DFT results

Co2Ni2SiGe3 (Pm), +1.6% biaxial strain in the (001) plane, other dimensions held; SevenNet-l3i5 (machine-learned potential); energy relative to the unstrained cell 7.197 meV/atom; mean in-plane stress, positive in tension 5.304 GPa
TiNbO4 (I-4m2), +1.2% biaxial strain in the (001) plane; MACE-MPA-0 (machine-learned potential); energy relative to the unstrained cell 3.124 meV/atom; mean in-plane stress, positive in tension 3.265 GPa
ordered Hf0.25Ti0.75O2 (Cm), +1.2% shear strain between [001] and [010]; GFN1-xTB (tight binding); energy relative to the unstrained cell 0.083 meV/atom; shear stress 0.488 GPa
4H-SiC (P63mc), +4.5% biaxial strain in the (0001) plane; SevenNet-0 (machine-learned potential); energy relative to the unstrained cell 59.04 meV/atom; mean in-plane stress, positive in tension 18.99 GPa
ordered SnS1.25Se0.75 (Cm), -1.2% uniaxial strain along [010]; GGA-PBEsol; energy relative to the unstrained cell 0.854 meV/atom; uniaxial stress, positive in tension -0.848 GPa
ordered CsGeBr1.5I1.5 (Cm), -1.2% biaxial strain in the (001) plane; PET-OMat-S (machine-learned potential); energy relative to the unstrained cell 0.874 meV/atom; mean in-plane stress, positive in tension -0.270 GPa
Cd3F2Br2Cl2 (Fmmm), +1% uniaxial strain along [001]; DFT-LDA; energy relative to the unstrained cell 0.440 meV/atom; uniaxial stress, positive in tension 0.511 GPa
ScBiAl2O6 (R3), -0.8% uniaxial strain along [0001]; MACE-MPA-0 (machine-learned potential); energy relative to the unstrained cell 0.421 meV/atom; uniaxial stress, positive in tension -1.576 GPa